Computed values

| formula | symmetry | method | Tl–Cl nearest-neighbor distance [Å] | Np–Cl nearest-neighbor distance [Å] |
|---|---|---|---|---|
| Tl₆NpCl₁₂ | P1̄, no. 2 | r²SCAN+U | 2.49 | 2.60 |